* solid Mg(C2H12B2N)2(dme) (C2H12B2N has SMILES [BH3-][N+]([BH3-])(C)C), molecular crystal, space group C2/c, 4 formula units per primitive cell: PBE0-D4//rev-vdW-DF2 (remark: the same calculation in rev-vdW-DF2 missed its lab check on differences between like compounds) static sublimation energy without vibrational contributions 108.9 kJ/mol, sublimation enthalpy ΔH_sub at 298 K 105.6 kJ/mol, D4 dispersion correction to the static sublimation energy 93.7 kJ/mol
* the sublimation 1/2 Ca2(C9H21N2O)2(hmds)2(s) → CaC15H39N3OSi2(g) (C9H21N2O has SMILES CCC([O-])(CN(C)C)CN(C)C), molecular crystal, space group Pbca, 4 formula units per primitive cell, hypothetical packing copied from the Sr analogue: r2SCAN-D4//rev-vdW-DF2 (remark: the same calculation in rev-vdW-DF2 missed its lab check on differences between like compounds) static sublimation energy without vibrational contributions 203.1 kJ/mol, enthalpy of sublimation at 298 K, estimated as the static sublimation energy minus 2RT 198.2 kJ/mol
* solid Cr(C8H11N)(CO)3 (C8H11N has SMILES CN(C)c1ccccc1), 4 formula units per primitive cell of the P-1 molecular crystal: rev-vdW-DF2 (remark: this method missed its lab check on differences between like compounds; this functional's sublimation energies depend on the pseudopotentials) static sublimation energy without vibrational contributions 122.4 kJ/mol, sublimation enthalpy ΔH_sub at 298 K 116.2 kJ/mol, negative of the intermolecular contribution to the lattice energy (−U_inter) 127.5 kJ/mol, ΔE_intra (crystal conformation → relaxed gas-phase conformation) -5.0 kJ/mol
* solid Re(C10H15)(CO)3 (C10H15 has SMILES CC1=C(C)CC(C)=C(C)[CH-]1), P21/c molecular solid, 4 f.u. in each primitive cell, hypothetical packing borrowed from the analogous manganese compound: r2SCAN-D4//rev-vdW-DF2 (remark: the same calculation in rev-vdW-DF2 missed its lab check on differences between like compounds) static sublimation energy without vibrational contributions 91.7 kJ/mol, sublimation enthalpy ΔH_sub at 298 K 86.9 kJ/mol, D4 dispersion correction to the static sublimation energy 54.7 kJ/mol
* the sublimation 1/2 Yb2(dme)2(C3HF6O)6(s) → YbC13F18H13O5(g) (C3HF6O has SMILES [O-]C(C(F)(F)F)C(F)(F)F), molecular crystal, space group P21/c, 2 formula units per primitive cell, an ordered model of a disordered crystal: rev-vdW-DF2 (remark: this method missed its lab check on differences between like compounds; this functional's sublimation energies depend on the pseudopotentials) static sublimation energy without vibrational contributions 184.2 kJ/mol, enthalpy of sublimation at 298 K, estimated as the static sublimation energy minus 2RT 179.2 kJ/mol
* solid Ca(C11H21N2)2 (C11H21N2 has SMILES CC(=CC(C)=NC(C)C)[N-]C(C)C), 6 formula units per primitive cell of the C2/c molecular crystal: r2SCAN+rVV10//rev-vdW-DF2 (remark: the same calculation in rev-vdW-DF2 missed its lab check on differences between like compounds) static sublimation energy without vibrational contributions 153.4 kJ/mol, enthalpy of sublimation at 298 K, estimated as the static sublimation energy minus 2RT 148.5 kJ/mol
* solid Mn2(C8H6)(CO)6 (C8H6 has SMILES C1=CC2=CC=CC2=C1), molecular crystal, space group P-1, 1 formula unit per primitive cell: r2SCAN+rVV10//rev-vdW-DF2 (remark: the same calculation in rev-vdW-DF2 missed its lab check on differences between like compounds) static sublimation energy without vibrational contributions 135.5 kJ/mol, sublimation enthalpy ΔH_sub at 298 K 129.6 kJ/mol
* solid Mo(iPr-guan)(NtBu)2Cl, C2/c molecular solid, 4 f.u. in each primitive cell, hypothetical packing borrowed from the analogous tungsten compound: rev-vdW-DF2 (remark: this method missed its lab check on differences between like compounds; this functional's sublimation energies depend on the pseudopotentials) static sublimation energy without vibrational contributions 133.3 kJ/mol, enthalpy of sublimation at 298 K, estimated as the static sublimation energy minus 2RT 128.3 kJ/mol, negative of the intermolecular contribution to the lattice energy (−U_inter) 141.9 kJ/mol, ΔE_intra (crystal conformation → relaxed gas-phase conformation) -8.6 kJ/mol